Simulation summary

TaCrMo2P4 in Pmm2 by PET-OMat-S (machine-learned potential) → shear modulus (Hill average) 121.7 GPa, Young's modulus (Hill average) 303.4 GPa, Poisson's ratio (Hill average) 0.246, longitudinal speed of sound in a polycrystal 6.743 km/s, transverse speed of sound in a polycrystal 3.912 km/s, elastic Debye temperature 532.2 K
AgCuGeTe3 in Cm by revTPSS → density of states within about 0.2 eV of the Fermi level 0.199 states/eV per atom
Ni9Pt2Pd in P4/mmm by PW91 → density of states within about 0.4 eV of the Fermi level 1.500 states/eV per atom, spin polarisation near the Fermi level -59.79 %, largest spin moment on one atom 0.764 μB
Li-Ru-Pb compound LiRuPb2 in Fm-3m by GGA-PBEsol → bulk modulus 90 GPa
Zr2NC in R-3m by GGA-PBE (remark: doubtful: it includes the strain energy of another functional's geometry) → formation energy -1.38 eV per atom
Bi2RuFeO6 (bismuth ruthenium iron oxide) in R3 by r²SCAN → magnetic moment 0.60 μB per atom
Ti6BSi2 in P-62m, (0001) in-plane biaxial strain of +3% by PET-OMAD-S (machine-learned potential) → energy relative to the unstrained cell 19.80 meV/atom, mean in-plane stress, positive in tension 6.892 GPa
Li3CaMnP3 (lithium calcium manganese phosphide) in R-3 by PET-OMat-S (machine-learned potential) → volume 18.0 Å³ per atom
GeSiCSn in R3m by r²SCAN → density of states within about 0.2 eV of the Fermi level 0.215 states/eV per atom
ordered In0.75Ga0.25Se0.75S0.25 in P3m1, (0001) in-plane biaxial strain of -3% by PET-OMat-S+D3(BJ) (machine-learned potential) → volume 26.3 Å³ per atom
Cs2PtI6 (cesium platinum iodide) in Fm-3m by GGA-PBEsol → formation energy -1.04 eV per atom
Fe-Pt-Co compound Fe3Pt2Co3 in P-4m2, (001) in-plane biaxial strain of +1% by GGA-PBEsol → density of states within about 0.2 eV of the Fermi level 1.009 states/eV per atom, spin polarisation near the Fermi level -59.74 %, largest spin moment on one atom 2.720 μB